- Al8Ag3La3 (space group No. 71): r2SCAN formation energy -0.41 eV per atom